First-principles data

ZnCo2O4 (Fd-3m), temperature: 1200 by PET-MAD corrected by r²SCAN+U, by classical dynamics at 300 K => α<sub>L</sub>(300 K) from MD with a DFT-corrected MLIP 7.5 ppm/°C